Hf3Zr3AuSb2 (10-10) [P-62m] (20.0 Å slab) was studied in r²SCAN, where its surface energy γ equals 1.8 J/m^2.
Within MACE-MPA-0 (machine-learned potential), the (10-10) surface of Y6MnAs2 [P-62m] (20.2 Å film) is found to have a surface energy γ of 0.8 J/m^2.
Mg2ZnN2 (110) [I4/mmm] (6.6 Å slab) was studied in HSE, where its surface energy γ equals 0.6 J/m^2.
Within r²SCAN, the (0001) surface of Ta5W2 [R-3m] (19.5 Å film) is found to have a surface energy γ of 3.4 J/m^2.
The (100) surface of Mo2RhNi [I4/mmm] (7.5 Å film) was studied in MACE-MPA-0 (machine-learned potential), where its surface energy γ equals 2.5 J/m^2.
orthorhombic WB (100) (9.5 Å slab) was studied in r²SCAN+rVV10, where its surface energy γ equals 4.2 J/m^2.
The (100) surface of LuAu3 [Pmmn] (4.9 Å film) was studied in WC (remark: doubtful: it includes the strain energy of another functional's geometry), where its surface energy γ equals 1.3 J/m^2.
Within r²SCAN+rVV10, the (11-20) surface of GaAlP2 [R-3m] (9.6 Å film) is found to have a surface energy γ of 1.2 J/m^2.
The (11-20) surface of SrHOBr [P63mc] (10.4 Å film) was studied in r²SCAN, where its surface energy γ equals 0.4 J/m^2.
WHg2TlF6 (010) [Immm] (7.8 Å slab) was studied in rev-vdW-DF2 (remark: doubtful: it includes the strain energy of another functional's geometry), where its surface energy γ equals 0.1 J/m^2.
ZrNb2Mo (110) [P4/mmm] (9.1 Å slab) was studied in LDA (remark: doubtful: it includes the strain energy of another functional's geometry), where its surface energy γ equals 2.3 J/m^2.
Within HISS, Sr3Cu4Al2 (110) [C2/m] (12.0 Å slab) (remark: doubtful: it includes the strain energy of another functional's geometry) is found to have a surface energy γ of 0.9 J/m^2.
Co2Pt2NiAl (010) [C2/m] (3.7 Å slab) was studied in vdW-DF-cx (remark: doubtful: it includes the strain energy of another functional's geometry), where its surface energy γ equals 2.5 J/m^2.
CdZnO2 (100) [Pna2_1] (5.9 Å slab) was studied in MACE-MPA-0 (machine-learned potential), where its surface energy γ equals 0.7 J/m^2.
Within optPBE-vdW, AlSb (100) [P4_2/mnm] (7.5 Å slab) (remark: doubtful: it includes the strain energy of another functional's geometry) is found to have a surface energy γ of 0.3 J/m^2.
Within r²SCAN, the (001) surface of BaAsF [Cmcm] (10.7 Å film) is found to have a surface energy γ of 0.4 J/m^2.